Simulation summary

With hybrid DFT (HSE06), we obtain for intermetallic LaZnGa2 (space group #166) an elastic constant C13 of 41.23 GPa, an elastic constant C33 of 105.8 GPa, an elastic constant C44 of 56.70 GPa, a Poisson's ratio (Hill average) of 0.230, a longitudinal speed of sound in a polycrystal of 4.438 km/s and a transverse speed of sound in a polycrystal of 2.627 km/s.

With DFT (r2SCAN), we obtain for tin cadmium mercury sulfide (SnCdHg3S5) (space group #160) (remark: without LO-TO splitting) a highest zone-center phonon frequency of 274 cm-1.

With DFT (r2SCAN), we obtain for GeHf2O8Pb (space group #35) a lowest optical phonon at the zone centre (negative if imaginary) of 74.55 cm⁻¹, a mean lattice thermal conductivity at 300 K of 11.26 W/(m K) and a mean lattice thermal conductivity at 300 K with a single isotope of each element of 11.30 W/(m K).

With DFT-PBEsol, we obtain for ordered Sr0.5Ca0.5O (space group #129) (2:2 superlattice) a shear modulus (Hill average) of 69.94 GPa, a Young's modulus (Hill average) of 171.2 GPa, a Poisson's ratio (Hill average) of 0.224, a longitudinal speed of sound in a polycrystal of 6.749 km/s, a transverse speed of sound in a polycrystal of 4.024 km/s and an elastic Debye temperature of 533.6 K.